Calculated properties

Within the study of a defect (r²SCAN+rVV10, against HSE06's band edges), Sn on S's site in Cd5SeS4 [R3m] is found to have a defect formation energy (DFE) with E_F at the center of the band gap, under defect-favoring growth conditions of 2.26 eV.
Pd in an interstitial position in ordered Sn0.25Ge0.5Si0.25 [I-42d] was studied in the study of a defect (r²SCAN, against HSE06's band edges), where its defect formation energy (DFE) with E_F at the center of the band gap, under defect-favoring growth conditions equals 1.80 eV and its ΔE_f of the interstitial (E_F at mid-gap, μ of the pure element) equals 0.78 eV.
Within the study of a defect (r²SCAN, against HSE06's band edges), interstitial Pd in Cd3ZnTe4 [I-42m] is found to have a defect formation energy (DFE) with E_F at the center of the band gap, under defect-favoring growth conditions of 1.19 eV and a ΔE_f of the interstitial (E_F at mid-gap, μ of the pure element) of 0.77 eV.
S in an interstitial position in wolframite indium tantalate was studied in the study of a defect (r²SCAN, against HSE06's band edges), where its defect formation energy (DFE) with E_F at the center of the band gap, under defect-favoring growth conditions equals 4.56 eV and its ΔE_f of the interstitial (E_F at mid-gap, μ of the pure element) equals 4.56 eV.
Within the study of a defect (r²SCAN, against HSE06's band edges), Mn on Sc's site in Sc2Se3 [Fddd] is found to have a defect formation energy (DFE) with E_F at the center of the band gap, under defect-favoring growth conditions of 0.25 eV and a mid-gap defect formation energy minimised over sites and allowed chemical potentials of 0.17 eV.
Within the study of a defect (r²SCAN, against HSE06's band edges), Na incorporated on the Ca sublattice in Ca3Si2P4 [P2_1/c] is found to have a defect formation energy (DFE) with E_F at the center of the band gap, under defect-favoring growth conditions of 0.22 eV.
Within the study of a defect (r²SCAN, against HSE06's band edges), Cr incorporated on the Ti sublattice in ordered Hf0.25Ti0.75O2 [P2/c] is found to have a defect formation energy (DFE) with E_F at the center of the band gap, under defect-favoring growth conditions of 0.34 eV and a mid-gap defect formation energy minimised over sites and allowed chemical potentials of 0.25 eV.
Within the study of a defect (r²SCAN, against HSE06's band edges), Ag in an interstitial position in BaAl4O7 [Pnma] is found to have a defect formation energy (DFE) with E_F at the center of the band gap, under defect-favoring growth conditions of 1.70 eV and an Ag_i formation energy (E_F at midgap, elemental Ag reference) of 1.70 eV.
Within the study of a defect (r²SCAN, against HSE06's band edges), Sn incorporated on the Bi sublattice in Bi2O2(SO4) [C2/c] is found to have a defect formation energy (DFE) with E_F at the center of the band gap, under defect-favoring growth conditions of 1.15 eV.
Within the study of a defect (r²SCAN, against HSE06's band edges, with one trapped carrier's self-interaction removed), Sn incorporated on the Ta sublattice in Li5TaO5 [C2/m] is found to have a defect formation energy (DFE) with E_F at the center of the band gap, under defect-favoring growth conditions of -0.10 eV.
N on O's site in La2O2(O2) [C2/m] was studied in the study of a defect (r²SCAN, against HSE06's band edges), where its defect formation energy (DFE) with E_F at the center of the band gap, under defect-favoring growth conditions equals 3.38 eV and its mid-gap defect formation energy minimised over sites and allowed chemical potentials equals 3.38 eV.
Fe in an interstitial position in ordered Ga1.75Al0.25O3 [P-1] was studied in the study of a defect (r²SCAN, against HSE06's band edges), where its defect formation energy (DFE) with E_F at the center of the band gap, under defect-favoring growth conditions equals 1.89 eV and its ΔE_f of the interstitial (E_F at mid-gap, μ of the pure element) equals 1.89 eV.
Sb incorporated on the Si sublattice in 6H-silicon carbide [P6_3mc] was studied in the study of a defect (r²SCAN, against HSE06's band edges), where its defect formation energy (DFE) with E_F at the center of the band gap, under defect-favoring growth conditions equals 2.93 eV.
Within the study of a defect (r²SCAN+rVV10, against HSE06's band edges), P incorporated on the Se sublattice in ordered W0.75Mo0.25Se2 [P-6m2] is found to have a defect formation energy (DFE) with E_F at the center of the band gap, under defect-favoring growth conditions of 0.60 eV.
Sb on S's site in PdGeS3 [C2/m] was studied in the study of a defect (r²SCAN+rVV10, against HSE06's band edges), where its defect formation energy (DFE) with E_F at the center of the band gap, under defect-favoring growth conditions equals 1.74 eV.
Zn incorporated on the Bi sublattice in bismuth tantalate [Pnna] was studied in the study of a defect (r²SCAN, against HSE06's band edges), where its defect formation energy (DFE) with E_F at the center of the band gap, under defect-favoring growth conditions equals 1.05 eV.